Computed values

w-aluminium nitride, carbon-boron pair (CN–BAl), charge 0, spin 1/2, about C1 symmetry, nucleus: Al with 3 N at 1.87 to 1.91 Å and 1 C at 2.02 Å, 2.02 Å from the atom with the most spin by PBEsol on HSE06 geometries → aluminum-27 nuclear quadrupole coupling eQV_zz/h 4.21 MHz, spin-up minus spin-down electron count in the atom's Voronoi cell 0.027 electrons
MgCl<sub>2</sub> on SnS<sub>2</sub> (antiparallel heterobilayer, AbC AcB → AbC BaC sliding), sites lettered from the bottom, anions in capitals, strained to a common lattice by optB86b-vdW (remark: not checked against measurements) → lattice constant a 3.654 Å, change in the electrostatic potential step (top vacuum minus bottom vacuum) 6.6 mV, switchable P_2D (half the absolute change in vertical dipole per area) 0.029 pC/m, maximum restoring shear stress for interlayer sliding away from AbC AcB stacking 240 MPa
cubic NiSi<sub>2</sub> (nickel disilicide) (space group Fm-3m, #225), fluorite-type structure, in tension along [110], other stresses relaxed by RPBE (remark: the same calculation in r2SCAN missed its lab check; in r2SCAN an instability sets in before the peak) → tensile σ<sub>ideal</sub> (first true-stress peak) 18.4 GPa
β-Ga<sub>2</sub>O<sub>3</sub> (C2/m) with substitutional I_O at a concentration of 3.2×10²¹ cm⁻³ (5.56% of O sites), periodic array of neutral dopants, site beside 3 Ga (1 of them tetrahedral), at the undoped r2SCAN lattice, no spin-orbit coupling by DFT-r2SCAN (remark: the same calculation in HSE06 missed its lab check) → BM shift (undoped host, RBA, same electron density n) 1.910 eV, electron effective mass from the plasma frequency (undoped host, rigid bands, same n) 0.593 m_e, unscreened plasma energy of the undoped host in the rigid-band approximation at the same electron concentration 2.72 eV
second intermediate in the aqueous cleavage of the Ge-Ge bond of GeH2(OH)-GeH3 (a cluster model of germanium) by F⁻ with NH4⁺, 3 further explicit waters, etchant at 1 mol/L, its parts already together, associative path; at this point: with the bond broken and a new group on the center by ωB97M-V/SMD//B3LYP-D4 → charge of the central Ge in Knizia's intrinsic atomic orbital scheme 1.24 e, net atomic charge of the leaving Ge from IAO population analysis -0.37 e, Ge–F Wiberg index for the newly created bond 0.56
adsorbed HF on Si-terminated Mo<sub>3</sub>Si(110) carrying 8.9 pre-adsorbed F per nm², 1.35 nm² cell by rev-vdW-DF2 (remark: the surface itself rearranges) → minimum bond length from adsorbed-species fluorine to surface molybdenum 2.25 Å, d(F–H) in the adsorbate 0.99 Å
W-doped rutile GeO<sub>2</sub> (P42/mnm) with 4.17% of the Ge sites substituted (1.5×10²¹ cm⁻³), periodic array of neutral dopants, at the undoped r2SCAN lattice, site symmetry mmm, no spin-orbit coupling by TASK on r2SCAN geometries (remark: not checked against measurements; another form is close in energy, and other methods may prefer it) → centroid of the lowest minority-spin W d-derived conduction-band level above the VBM 5.03 eV, minimum energy of the lowest spin-minority W d level in the CB, measured from the valence band maximum 4.94 eV, top of the lowest tungsten d level, minority spin, in the conduction band, above the valence band edge 5.09 eV, filling of the lowest minority-spin W d level in the conduction band 0.0 %, share on W of the lowest minority-spin W d level in the conduction band 65 %
otherwise clean GaP(110), reaction CH3* + H* → CH4(g) (recombinative desorption) at two bonded surface atoms (Ga-CH3 and P-H), 1.25 nm² cell by transition-state theory on rev-vdW-DF2//r2SCAN+rVV10 (remark: r2SCAN+rVV10 missed its lab check on barriers; a higher saddle may lie on the way) → log₁₀(k/s⁻¹) for barrier crossing at 400 °C 0.2, log₁₀(k/s⁻¹) for barrier crossing at 550 °C 2.5, log₁₀(k/s⁻¹) for barrier crossing at 700 °C 4.0
adsorbed BF<sub>3</sub> on Rh(100) by rev-vdW-DF2 → d(F–B) in the adsorbate 1.32 Å
the reaction (Cp)* → CHCHCHCHCH* on Si-terminated Mo5Si3(110) by RPBE//rev-vdW-DF2 → reaction barrier measured from the adsorbed reactant 0.82 eV
cubic W (wolfram) (space group Im-3m, #229), molybdenum atoms randomly occupying tungsten lattice sites, 25.0 per 100 lattice sites, atoms at rest, averaged over directions by LDA + Kubo-Greenwood on PBEsol geometries (remark: the extrapolation to zero broadening is over 20% unsure; spin-orbit coupling, which is left out, would probably raise it) → ρ<sub>0</sub> 1.1 μΩ-cm, residual electrical resistivity normalized by defect concentration 0.044 μΩ cm per % of sites
amorphous Ga2O3, Ga atom (bonded to 5 O; to 6 O without the defect; 2.27 Å from the defect) at interstitial H (charge -1; as a hydroxyl; nearest metals Ga at 2.3 Å, Ga at 2.3 Å, Ga at 2.4 Å, Ga at 2.5 Å and Ga at 2.9 Å) by HSE06 on r2SCAN geometries (remark: such values missed their lab check; a learned potential made the glass; metals trap two of the electrons; includes a lasting rearrangement of the glass) → ⁷¹Ga C_Q 18.9 MHz